According to HISS+SOC, the (11-20) facet of rhombohedral As1 Hg1 P1 [R3m, #160] (3.5 Å thick film) (remark: doubtful: it includes the strain energy of another functional's geometry) has a surface formation energy of 0.42 J/m2.

At the LDA level, the (10-10) facet of trigonal Al1 Ni4 Zn1 Zr2 [P-3m1, #164] (3.5 Å thick film) (remark: doubtful: it includes the strain energy of another functional's geometry) shows a surface formation energy of 2.76 J/m2.

At the r2SCAN level, the (100) facet of tetragonal As1 Ba1 F1 Hg1 [P4/nmm, #129] (4.4 Å thick film) shows a surface formation energy of 0.53 J/m2.

According to HSE06, the (001) facet of monoclinic sodium antimony disulfide [C2/c, #15] (5.7 Å thick film) has a surface formation energy of 0.14 J/m2.

According to r2SCAN, the (010) facet of orthorhombic Al6 Ni5 Ru1 [Cmmm, #65] (12.3 Å thick film) has a surface formation energy of 1.84 J/m2.

According to HSE06, the (110) surface of WMn2Ga [P4/mmm] (8.4 Å film) (remark: doubtful: it includes the strain energy of another functional's geometry) has a surface formation energy of 1.46 J/m2.

At the LDA level, the (010) facet of monoclinic As1 Ba2 Ge1 N1 [P21/m, #11] (6.3 Å thick film) (remark: doubtful: it includes the strain energy of another functional's geometry) shows a surface formation energy of 0.66 J/m2.

According to PBEsol, the (001) surface of Ga3P2As [C2/m] (10.0 Å film) has a surface formation energy of 0.96 J/m2.

At the r2SCAN level, the (110) surface of Co3Ga2 [P4/mmm] (7.9 Å film) (remark: doubtful) shows a surface formation energy of 1.71 J/m2.

At the BLYP level, the (110) surface of CrRh4 [I4/m] (4.2 Å film) (remark: doubtful: it includes the strain energy of another functional's geometry) shows a surface formation energy of 1.88 J/m2.

At the MACE-MPA-0 (machine-learned potential) level, the (10-10) facet of rhombohedral Au1 Sb1 Sn2 [R-3m, #166] (7.3 Å thick film) shows a surface formation energy of 0.29 J/m2.

According to PBEsol, the (110) facet of tetragonal Mo2 Ti1 [I4/mmm, #139] (6.6 Å thick film) has a surface formation energy of 2.81 J/m2.

At the HSE06 level, the (100) surface of Ba2MgB2S6 [C2/m] (14.9 Å film) shows a surface formation energy of 0.41 J/m2.

At the PET-MAD-S 1.6 (machine-learned potential) level, the (001) facet of orthorhombic titanium monotelluride (TiTe) [Pnma, #62] (10.0 Å thick film) shows a surface formation energy of 0.71 J/m2.

At the r2SCAN level, the (100) facet of tetragonal Al2 As1 B1 P2 [I-4m2, #119] (5.5 Å thick film) shows a surface formation energy of 0.99 J/m2.

According to LDA, the (110) surface of YScN2 [I41/amd] (6.6 Å film) (remark: doubtful: it includes the strain energy of another functional's geometry) has a surface formation energy of 2.30 J/m2.

At the PBEsol level, the (001) surface of Au2Ag [I4/mmm] (6.1 Å film) shows a surface formation energy of 1.09 J/m2.

According to HISS, the (100) facet of monoclinic Nb8 Ta1 Ti2 [C2/m, #12] (11.6 Å thick film) (remark: doubtful: it includes the strain energy of another functional's geometry) has a surface formation energy of 2.38 J/m2.

According to PBEsol, the (11-20) facet of trigonal F6 K1 Li1 Rh1 [P312, #149] (7.8 Å thick film) has a surface formation energy of 0.81 J/m2.

At the SevenNet-l3i5 (machine-learned potential) level, the (001) facet of cubic Ca1 F6 Tc1 [Fm-3m, #225] (8.3 Å thick film) shows a surface formation energy of 0.30 J/m2.

According to SevenNet-0 (machine-learned potential), the (10-11) surface of Cu2Sb3 [R-3c] (8.4 Å film) has a surface formation energy of 0.34 J/m2.

At the PBEsol level, the (100) surface of La2Y2Ge2O [I4/mmm] (11.3 Å film) shows a surface formation energy of 1.13 J/m2.

At the PBEsol level, the (110) facet of tetragonal Ir5 Mo1 Ti4 [P4/mmm, #123] (4.0 Å thick film) shows a surface formation energy of 2.54 J/m2.

According to PET-MAD-S 1.6 (machine-learned potential), the (0001) facet of rhombohedral Mo2 W3 [R-3m, #166] (4.5 Å thick film) has a surface formation energy of 3.78 J/m2.

According to PBEsol, the (110) facet of orthorhombic Al2 Ba1 Sr1 [Cmcm, #63] (13.1 Å thick film) has a surface formation energy of 0.67 J/m2.

At the BLYP level, the (010) facet of monoclinic Cr3 V4 [Cm, #8] (4.3 Å thick film) (remark: doubtful: it includes the strain energy of another functional's geometry) shows a surface formation energy of 2.67 J/m2.

At the r2SCAN level, the (010) facet of monoclinic Ag1 Al6 Cu2 Ni1 [Cm, #8] (8.2 Å thick film) shows a surface formation energy of 1.21 J/m2.

According to vdW-DF3-opt2, the (010) facet of monoclinic Al2 Ga3 N2 Sb3 [Cm, #8] (5.7 Å thick film) (remark: doubtful: it includes the strain energy of another functional's geometry) has a surface formation energy of 0.41 J/m2.

At the CHGNet 0.3.0 (machine-learned potential) level, the (001) facet of rock-salt gadolinium bismuthide (15.7 Å thick film) shows a surface formation energy of 0.25 J/m2.

According to HISS+SOC, the (100) surface of zircon-type LuVO4 [I41/amd] (10.5 Å film) (remark: doubtful: it includes the strain energy of another functional's geometry) has a surface formation energy of 0.62 J/m2.

According to LDA, the (110) facet of tetragonal Al1 Pt1 Ru1 Ti1 [P4mm, #99] (11.1 Å thick film) (remark: doubtful: it includes the strain energy of another functional's geometry) has a surface formation energy of 1.82 J/m2.

According to HSE06, the (010) facet of orthorhombic Al1 Au2 Pd3 [Cmmm, #65] (6.2 Å thick film) (remark: doubtful: it includes the strain energy of another functional's geometry) has a surface formation energy of 1.40 J/m2.